We ran PBEsol on r²SCAN+rVV10 geometries on rutile TiO2 with 1 Sn for Ti in 8 formula units ((101) film clamped to the lattice of RuO2, space group P-1, the ideal rutile cell's axes) (remark: this method missed its lab check; for one orientation of the dopants) and found that its ion-clamped dielectric constant in the a direction is 7.10, its optical dielectric constant along the b axis is 6.88 and its electronic (ion-clamped) permittivity along c is 8.07.